We ran r2SCAN+rVV10 with HSE06 band edges on Mg$_\text{Al}$ in ordered Ga$_{0.8}$Al$_{0.2}$Sb [R3m] (growth conditions most conducive to defect formation) and found that its defect formation energy of the 0 charge state for E$_F$ at the valence band edge is 0.76 eV and its defect formation energy of the -1 charge state for E$_F$ at the valence band edge is 0.78 eV.
We ran r2SCAN with HSE06 band edges on Cl$_\text{O}$ in Ag$_2$BiO$_3$ [Pnn2] (4c site at fractional coordinates (0.11, 0.71, 0.51), chemical potentials from the compound's predicted decomposition products) (remark: further charges may be stable) and found that its defect formation enthalpy with the Fermi energy at midgap is 1.51 eV.
We ran r2SCAN+rVV10 on zirconium triselenide(001) [P2$_1$/m] (outermost layer 2 Se, subsurface Zr, from the bulk band edges) and found that its ionization energy is 5.60 eV.
We ran r2SCAN+rVV10 on the (101) surface of Ba2As [I4/mmm] (ending in half a plane of Ba over Ba and As) and found that its outward displacement of the outermost Ba atoms relative to the slab centre is 0.06 Å.
We ran r2SCAN+rVV10 on Sn$_5$Te$_6$(01$\bar{1}$2) [R$\bar{3}$m] (outermost layer Sn, subsurface Te, Te, Te, Sn, Sn and Sn) and found that its workfunction is 4.62 eV.
When a configurationally random alloy of (Ag$_x$Cu$_{1-x}$)$_2$CdSiS$_4$ (x = 0.875) [Pmn2$_1$] is calculated with r2SCAN, the energy of mixing is 5.0 meV atom⁻¹, the solid-solution interaction parameter W is 0.182 eV per shared site, the density ρ is 4.50 g/cm³ and the volume in excess of the Vegard's law prediction is -0.1 %.
When ordered Mg$_{0.5}$Cd$_{0.5}$Se(001) [P$\bar{4}$m2] (outermost layer a half layer of Cd, subsurface Se) is calculated with r2SCAN+rVV10, the outward displacement of the outermost Cd atoms relative to the slab centre is -1.32 Å.
When I on Se's site in RbBSe3 [P21/c] (site 4e at 0.04 0.69 0.86) is calculated with r2SCAN+rVV10 with HSE06 band edges, the (0/1−) level relative to the valence band maximum is 1.37 eV and the (0/1−) level's depth below the conduction band minimum is 1.13 eV.